DFT results

* monoclinic Sn3MoO6 [#14]: r2SCAN+rVV10 mass per unit volume 6.20 g/cc, signed distance to the hull of all other phases (positive above) 25 meV per atom, cohesive energy Ec 5.14 eV per atom, density of states at the Fermi energy 0.06 per eV per atom
* monoclinic Ti2NiGe2 [#11]: r2SCAN meta-GGA mass per unit volume 6.76 g/cc, signed distance to the hull of all other phases (positive above) 139 meV per atom, cohesive energy Ec 4.93 eV per atom, density of states at the Fermi energy 0.59 per eV per atom